Calculated properties

crystal, system, functional, remark, Fermi contact hyperfine parameter a of ¹¹⁵In [MHz], ¹¹⁵In dipolar hyperfine coupling T (A∥ = A_iso + 2T) [MHz]
cubic In2O3, "O vacancy next to a Mg-for-In substitution, charge +2, spin 1/2, on the In site with 6 O at a mean 2.19 Å, about C1 symmetry, nucleus: In with 6 O at 2.11 to 2.27 Å, 2.27 Å from the atom with the most spin", HSE06, the isotropic part lacks core polarization, -61.6, -1.86